DFT results

| Crystal | Symmetry | System | Functional | Remark | Result | measured |
|---|---|---|---|---|---|---|
| PbGeTe2 | R3m | - | r²SCAN+rVV10 | - | calculated density 7.29 g/cm^3; E_hull (compound itself excluded from the hull) 47 meV/atom; cohesion energy 3.27 eV per atom | - |
| chalcopyrite AgAlS2 | I-42d, #122 | - | r2SCAN | - | magnetic moment per atom 0.00 μB/atom | - |
| manganese chloride (MnCl2) | Fd-3m, #227 | temperature: 300 | Boltzmann equation in r²SCAN+U+rVV10 | without scattering by spins | isotropic average of κ_ph (300 K, r²SCAN+U including dispersion interactions) 2.8 W m-1 K-1; smallest principal value of the lattice thermal conductivity tensor at 300 K from the Boltzmann transport equation with r²SCAN+U 2.76 W m-1 K-1; κ_lat anisotropy ratio (max/min) at 300 K from BTE calculations using r2SCAN with a Hubbard U correction 1.00 | - |
| Mg4GeS5 | R-3m | - | r2SCAN | - | bulk modulus K 77 GPa | - |
| rock-salt ScS | Fm-3m, #225 | - | r²SCAN+rVV10 | - | calculated density 3.65 g/cm^3; cohesion energy 5.78 eV per atom; Fermi-level density of states 0.503 per eV per atom | density = 3.66 g/cm³ (NaCl type, 298 K) |
| WRe intermetallic | P4/nmm, #129 | (113) face | r2SCAN | - | work function Φ 4.46 eV | - |
| GeSeS | Pmmn, #59 | - | r²SCAN+D4 | - | bulk modulus K 31 GPa | - |
| K5Na2Mg7H8F13 | P-4m2, #115 | carriers: holes | HSE06 | - | minimum effective mass of holes over all directions at the HSE06 level 0.76 m_e; assured hole density-of-states effective mass (HSE06) 1.10 m_e; N_v*K* for holes (HSE06) 1.0; assured hole complexity factor calculated with the HSE06 hybrid functional 1.0; smallest HSE06 direct gap between the top two valence bands near the band edge 2.03 eV | - |
| (110) GeIrTe surface | P2_13, #198 | - | r²SCAN+rVV10 | - | surface energy per unit area 1.02 J m-2 | - |
| ZnAlON | Pmc21 | temperature: 300, grain: 20 | Boltzmann equation in PET-MAD, on a structure that the potential relaxed and DFT didn't | - | mean phonon thermal conductivity κ_ph at 300 K and 20 nm grain size from the Boltzmann transport equation with a machine-learned interatomic potential 6.67 W m-1 K-1 | - |
| KLiC2 | Pnma | - | r²SCAN+rVV10 | - | average volume per atom 16.2 A^3/atom | - |
| SnWO4 | Pnna | - | HSE06 | - | calculated bandgap 2.39 eV | band gap = 1.7 eV (α (orthorhombic), indirect, approximate) |